Ta2Cr3C2N3 (P3m1), -2.25% (0001) biaxial strain by SCAN+rVV10 => density of states within about 0.2 eV of the Fermi level 0.222 states/eV per atom, energy relative to the unstrained cell 23.39 meV/atom, mean in-plane stress, positive in tension -18.29 GPa
AgCu2GaTe4 (I-42m) by DFT (r2SCAN) => density of states within about 0.2 eV of the Fermi level 0.577 states/eV per atom
Rh3Pb2S2 (R-3m), +1.6% (0001) biaxial strain by TPSS => density of states within about 0.2 eV of the Fermi level 0.599 states/eV per atom
Co4Pt5Zn (P4/mmm) by DFT (PBEsol) => density of states within about 0.2 eV of the Fermi level 1.002 states/eV per atom, spin polarisation near the Fermi level -60.35 %, largest spin moment on one atom 1.851 μB, orbital moment of the most magnetic element 0.087 μB, shear modulus (Hill average) 111.3 GPa, Young's modulus (Hill average) 289.2 GPa
MoCoGaC (P-3m1) by vdW-DF3-opt2 => density of states within about 0.2 eV of the Fermi level 0.425 states/eV per atom
Pd5SnPb (P4/mmm), -1% strain applied along the [001] axis by DFT (r2SCAN) => density of states within about 0.2 eV of the Fermi level 0.247 states/eV per atom, energy relative to the unstrained cell 0.466 meV/atom, uniaxial stress, positive in tension -0.819 GPa
V3W5 (Im-3m), +2.4% strain applied along the [111] axis by DFT (r2SCAN) => density of states within about 0.2 eV of the Fermi level 0.558 states/eV per atom, uniaxial stress, positive in tension 4.912 GPa
La2Au6Si (P-3m1) by optB88-vdW => density of states within about 0.2 eV of the Fermi level 0.508 states/eV per atom
Ca2N2S (C2/c), at 2 GPa by DFT (PBEsol) => density of states within about 0.2 eV of the Fermi level 0.515 states/eV per atom
Ta6V2Pd (Immm) by BEEF-vdW => density of states within about 0.2 eV of the Fermi level 0.919 states/eV per atom
V2WSiGe5 (P1), -1.2% strain applied along the [010] axis by DFT (PBEsol) => density of states within about 0.2 eV of the Fermi level 0.500 states/eV per atom, energy relative to the unstrained cell 1.931 meV/atom, uniaxial stress, positive in tension -3.542 GPa
TaWMo4RhIr (Pmm2) by SOGGA => density of states within about 0.2 eV of the Fermi level 1.141 states/eV per atom
TiAg2Al (Fm-3m) by PBEsol+SOC => density of states within about 0.2 eV of the Fermi level 0.566 states/eV per atom, mean Fermi velocity 3.998 10⁵ m/s
MgZr2Mo (P4/mmm), +2.25% strain applied along the [001] axis by DFT (PBEsol) => density of states within about 0.2 eV of the Fermi level 0.994 states/eV per atom, mean Fermi velocity 3.063 10⁵ m/s, energy relative to the unstrained cell 1.538 meV/atom, uniaxial stress, positive in tension 1.000 GPa
ZrTaSe2Te2 (P-3m1), pressure: 2 GPa by DFT (LDA) => density of states within about 0.2 eV of the Fermi level 0.488 states/eV per atom
NbIrSi (Imma) by DFT (r2SCAN) => density of states within about 0.2 eV of the Fermi level 0.471 states/eV per atom
Fe2NiSn3 (Cmmm) by DFT (r2SCAN) => density of states within about 0.2 eV of the Fermi level 0.666 states/eV per atom, spin polarisation near the Fermi level -16.09 %, shear modulus (Hill average) 32.01 GPa, Young's modulus (Hill average) 85.15 GPa, largest spin moment on one atom 2.612 μB, Poisson's ratio (Hill average) 0.330
Co3Zn2Si (P-3m1) by DFT (LDA) => density of states within about 0.2 eV of the Fermi level 0.408 states/eV per atom
LaSc3As4 (Cmmm) by DFT (r2SCAN) => density of states within about 0.2 eV of the Fermi level 0.099 states/eV per atom
LaLuRu2O6 (R3) by DFT (r2SCAN) => density of states within about 0.2 eV of the Fermi level 0.432 states/eV per atom, spin polarisation near the Fermi level -99.91 %, largest spin moment on one atom 0.795 μB
CrO3 (Pm-3m) by DFT (r2SCAN) (remark: not the ground state) => density of states within about 0.2 eV of the Fermi level 0.333 states/eV per atom, mean Fermi velocity 3.856 10⁵ m/s, largest spin moment on one atom 3.134 μB
LaZr2Pb (Cmcm) by GAM => density of states within about 0.2 eV of the Fermi level 1.117 states/eV per atom
6R-TaSe2 (R3m), +1% biaxial strain in the (0001) plane, other dimensions held by r2SCAN+D3(BJ) => density of states within about 0.2 eV of the Fermi level 0.616 states/eV per atom, energy relative to the unstrained cell 2.793 meV/atom, mean in-plane stress, positive in tension 1.978 GPa
Ag4Co (Ibam) by hybrid DFT (HSE06) => density of states within about 0.2 eV of the Fermi level 0.272 states/eV per atom, spin polarisation near the Fermi level -3.43 %, largest spin moment on one atom 2.198 μB